Computed values

At the GGA-PBEsol level, the (100) facet of tetragonal ZrO<sub>2</sub> (t<sub>film</sub> = 3.6 Å) shows an EA of 2.63 eV. Measurements on ZrO2 (phase not stated) find an electron affinity of 2.07 eV.